Calculated properties

ordered Nb2W0.5Mo2.5 (#123), (110) surface plane, 6.8 Å film | LDA (remark: doubtful: it includes the strain energy of another functional's geometry) | E_surf 3.3 J m⁻²
Ba4Sr3CaTe8 (R-3m) | PET-MAD-S 1.6 (machine-learned potential) | mean atomic volume 40 Å3/atom
SrRuNiO6 (P312) | r²SCAN | mean atomic volume 13 Å3/atom
Ca5Sn3H (Fmmm), neutral H vacancy, 36-atom cell, from the pure elements | PET-OMAD-S (machine-learned potential) | ΔEf 0.8 eV